With optB88-vdW//rev-vdW-DF2, we obtain for the elementary step CH3OH* → CH3O* + H* over Ru(0001) in the presence of 1.3 adsorbed PhEt molecules per nm² (1.59 nm² cell, PhEt: ethylbenzene) (remark: the same calculation in rev-vdW-DF2 missed its lab check on clean surfaces' barriers) a reaction barrier measured from the adsorbed reactant of 0.57 eV and a reverse activation energy relative to the separately adsorbed products of 1.18 eV.
Calculations on the reaction Zn(C2H5)(hfac)* → Zn(hfac)* + C2H5* on Rh(111) (hfac: hexafluoroacetylacetonate) with r2SCAN+rVV10//rev-vdW-DF2 (remark: the same calculation in rev-vdW-DF2 missed its lab check; the slab's lower magnetic state isn't used) yield a reaction barrier measured from the adsorbed reactant of 0.12 eV and an energy of the activated complex relative to the reactant in the gas phase of -3.26 eV.